Simulation summary

Formula	System	Functional	Remark	ε(+1/-1) − E_VBM, a-Al2O3 [eV]	Depth of the (+1/-1) defect level below the conduction band edge of amorphous Al2O3 [eV]	ε(+1/-1) − E_VBM, a-SiO2 [eV]	Depth of the (+1/-1) defect level below the conduction band edge of amorphous SiO2 [eV]
hydrogen interstitial close to the amorphous Al2O3/amorphous SiO2 interface	2.6 Å deep in the amorphous Al2O3 measured from interface #1, number of bonds: 1 to O for charge +1 e, 2 to Al for charge -1 e	hybrid DFT (HSE06)	one site in one model; its depth differs with its charge; this method missed its lab check	3.62	1.81	4.14	3.33